According to HSE, NiO (R-3m) has a net magnetic moment μ of 0.00 μB/atom.
According to PW91, the Co-Ni-W compound CoNi3W8 (Pm-3m) has a net magnetic moment μ of 0.18 μB/atom.
At the GGA-PBE level, the Y-Ni-Ga compound Y2Ni3Ga9 (Cmcm) shows a net magnetic moment μ of 0.00 μB/atom.
At the LDA level, the Co-Ag-Al compound CoAg2Al3 (P3m1) (spins ferromagnetic) shows a net magnetic moment μ of 0.13 μB/atom.
According to LDA, SnReS2Se2 (P3m1) has a net magnetic moment μ of 0.13 μB/atom.
According to PBEsol+U, manganese aluminum tantalum oxide (Mn2AlTaO6) (Fm-3m) (remark: not the ground state) has a net magnetic moment μ of 1.00 μB/atom.
According to PW91, Fe2CoNi (R-3m) has a net magnetic moment μ of 1.75 μB/atom.
According to GGA-PBE, WVSe2Te2 (P-6m2) has a net magnetic moment μ of 0.14 μB/atom.
According to WC, the Co-Pt compound CoPt (Pm-3m) has a net magnetic moment μ of 1.15 μB/atom. When CoPt (CuAu type, P4/mmm) is measured, the saturation moment per atom is 1 μB (0 K, ordered state).
According to GGA-PBEsol, CaLaMn2O6 (Fm-3m) has a net magnetic moment μ of 0.69 μB/atom.
At the LAK level, MnSiN2 (Pna21) shows a net magnetic moment μ of 0.00 μB/atom.
At the GGA-PBEsol level, Na2Cu2TeO6 (C2/m) (+1.5% uniaxial strain along [001], other dimensions held) shows a net magnetic moment μ of 0.00 μB/atom.
At the r²SCAN level, magnesium nickel titanium oxide (MgNiTi2O6) (R3) (at 7.5 GPa) shows a net magnetic moment μ of 0.20 μB/atom.
According to GGA-PBEsol, Ba2PrSbO6 (Fm-3m) (+0.8% biaxial strain in the (110) plane) has a net magnetic moment μ of 0.20 μB/atom.
At the GGA-PBEsol level, the Nb-Co-Cu compound NbCoCu (Imma) (+2.4% uniaxial strain along [001], other dimensions held) shows a net magnetic moment μ of 0.12 μB/atom.
According to GGA-PBE, cobalt niobium silicide (Co4Nb4Si7) (I4/mmm) has a net magnetic moment μ of 0.00 μB/atom.
At the GGA-PBE level, praseodymium silver silicide (PrAg2Si2) (I4/mmm) shows a net magnetic moment μ of 0.45 μB/atom.
According to WC, cobalt silicide (Co7Si4) (P-6m2) (spins ferromagnetic) has a net magnetic moment μ of 0.26 μB/atom.
According to GGA-PBE, a 2D form of vanadium selenide (VSe2) (-3% uniaxial strain along a shortest lattice vector) (remark: doubtful) has a net magnetic moment μ of 0.22 μB/atom.
At the GGA-PBEsol level, Re3Co5 (Pmm2) (+2.4% biaxial strain in the (010) plane, other dimensions held) shows a net magnetic moment μ of 0.63 μB/atom.
According to BLYP, the Ru-Fe-Bi compound Ru2FeBi (Fm-3m) (on the lattice of Ru2FeSn) has a net magnetic moment μ of 1.11 μB/atom.
At the GGA-PBE level, manganese telluride (MnTe) (Fm-3m) (remark: not the ground state) shows a net magnetic moment μ of 2.15 μB/atom.
At the PBEsol+U level, a 2D form of CrGaS2Cl2 shows a net magnetic moment μ of 0.50 μB/atom.
According to HSE, cubic Laves phase Be2Ti (at 9 GPa) has a net magnetic moment μ of 0.45 μB/atom.